compound, symmetry, theory, result
Y3Rh2In3, "P-62m, hexagonal", r²SCAN, hyperbolic spectral bandwidth Δ(ħω) 0.00 eV; average interband contribution to Im(ε) in the 800–2500 nm range 49
ZnZr6N4, "Cmcm, orthorhombic", r²SCAN, ρλ along the worst axis 44.4 ×10⁻¹⁶ Ω m²
AgCuCdGeSe4, "I-4, tetragonal", r2SCAN+rVV10, conduction-band effective mass parallel to the ab plane 0.048 m₀; effective electron mass in the c direction 0.057 m₀
Ba2Pd3InGa4, "P-4m2, tetragonal", r²SCAN, hyperbolic spectral bandwidth Δ(ħω) 0.00 eV; average interband contribution to Im(ε) in the 800–2500 nm range 40